Calculated properties

compound & space group & theory & remark & result \\
\hline
RhGe/AlAs (001) & - & r²SCAN & - & interfacial energy 0.973 J/m2 \\
h-Cr$_7$C$_3$ & P6$_3$mc & r²SCAN & - & maximum local moment m$_{max}$ 1.10 μ_B; magnetisation μ$_{0M}$ 0.07 T; unsigned degree of spin polarisation at E$_F$ 10 %; energy advantage of parallel spin alignment over the best alternative arrangement -5 meV per magnetic atom \\
intermetallic Ni$_5$ZnGa$_2$ & Cmmm & r²SCAN & - & heat of formation -0.32 eV atom⁻¹ \\
CaMg$_2$N$_2$ (0001) [P$\bar{3}$m1] with a Mg$_3$Sb$_2$ (0001) [P$\bar{3}$m1] overlayer & - & r2SCAN+rVV10 with HSE06 band edges & - & valence band step from the substrate to the film 0.831 eV; conduction band step from the substrate to the film -1.96 eV \\
Li$_2$Se (111) [Fm$\bar{3}$m]/SiO$_2$ (110) [I$\bar{4}$2d] & - & r2SCAN+rVV10 & - & shortest interfacial contact distance 1.85 Å \\
KMgF$_3$ (100) [Pm$\bar{3}$m]/Ba$_3$MgNb$_2$O$_9$ (01$\bar{1}$1) [P$\bar{3}$m1] & - & r2SCAN+rVV10 & - & W$_{sep}$ 2.02 J/m2; shortest interfacial contact distance 1.94 Å; interface dipole (ID) 1.11 eV \\
BaTe (100) [Fm$\bar{3}$m]/Ca$_4$P$_2$O (001) [I4/mmm] & - & r2SCAN+rVV10 & - & W$_{sep}$ 0.462 J/m2; shortest interfacial contact distance 3.29 Å; interface dipole (ID) 0.0744 eV \\
TiAl(101) on Al2O3(11−20) (corundum structure) & - & r2SCAN+rVV10 & this method failed a lab check: a work of adhesion's change between two substrates & W$_{sep}$ 1.74 J/m2; work of adhesion (capped at twice the metal surface energy) 1.74 J/m2; contact angle θ 98.5 ° \\
Sn/InGaAs$_2$ (001) & - & r²SCAN & - & interfacial energy 0.455 J/m2 \\
Sb/Ge (110) & - & r2SCAN with HSE06 band edges & - & E$_c$ − E$_F$ at the interface 0.509 eV; E$_F$ − E$_v$ at the interface 0.144 eV \\
Fm-3m NaCl(110) on Pnma CsPbBr3(010), fit 2 & - & r2SCAN+rVV10 with HSE06 band edges & - & valence band step from the substrate to the film -2.44 eV; conduction band step from the substrate to the film 2.58 eV \\
Ru (10$\bar{1}$0) [P6$_3$/mmc]/InAs (110) [F$\bar{4}$3m] & - & r2SCAN+rVV10 & this method failed a lab check: work of separation & W$_{sep}$ 2.54 J/m2 \\
Pt (111) [Fm$\bar{3}$m]/AlGaN$_2$ (110) [Pmc2$_1$] [wurtzite (10-10)], fit 2 & - & r2SCAN+rVV10 & - & shortest interfacial contact distance 2.11 Å; interface dipole (ID) 0.986 eV \\
CuAl (001) [C2/m]/ZnTe (100) [F$\bar{4}$3m], fit 2 & - & r2SCAN+rVV10 & - & shortest interfacial contact distance 2.52 Å; interface dipole (ID) 0.0736 eV \\
SiH on In2Se3-oct & - & r2SCAN+rVV10 with HSE06 band edges & unreliable, as it has next to no gap & conduction band step from the bottom layer to the top layer 2.57 eV \\
V5CuB6 & Pmmn & r²SCAN & - & W$_{ad}$ on MgO(001) (r2SCAN) 1.14 J/m2; interfacial energy γ with the (001) surface of MgO calculated using the r2SCAN functional 2.35 J/m2; wetting ratio on MgO(001) (r2SCAN) 0.24 \\